{"compound": "trigonal trimagnesium diantimonide", "method": "DFT (PBE)", "remark": "doubtful: the gap is so narrow that the bands may be crossed or inverted", "calculated energy band gap [eV]": 0.10, "experiment": "band gap 0.82 eV (0 K)"}
{"compound": "fluorite cadmium difluoride", "system": "at 9 GPa", "method": "PBE0@PBE", "calculated energy band gap [eV]": 6.16, "experiment": "CdF2 (Fm-3m) at ambient pressure: band gap 8.0 eV (approximate)"}
{"compound": "half-Heusler lithium zinc phosphide", "system": "-1.5% uniaxial deformation along [111]", "method": "DFT (PBEsol)", "length of lattice vector a [Å]": 5.666, "mass per unit volume [g/cm3]": 3.772, "average distance from each atom to its closest neighbor [Å]": 2.433, "shortest center-to-vertex distance in the Zn coordination polyhedron [Å]": 2.429, "d_max from Zn to its first coordination shell [Å]": 2.462, "avg. transverse strain ε_T [%]": 0.272, "experiment": "unstrained LiZnP (antifluorite type, F-43m): a = 5.78 Å"}
{"compound": "BN", "space_group": "F-43m", "system": "at 4 GPa", "method": "hybrid DFT (HSE06)", "calculated energy band gap [eV]": 5.97, "experiment": "BN (β, F-43m) at ambient pressure: band gap 6.27 eV (indirect)"}